DFT results

HSE06 run on tetragonal Pt2Pd3Cu (P4/mmm), neutral N interstitial defect (N_{i}), 54-atom host supercell finished: density of states within about 0.4 eV of the Fermi level = 0.798 states/eV per atom
vdW-DF3-opt2 run on hexagonal Ca2Mg3Ag (P6_3/mmc), Pb substitutional on Ag (Pb_{Ag}), 1/6 substitution finished: density of states within about 0.4 eV of the Fermi level = 0.610 states/eV per atom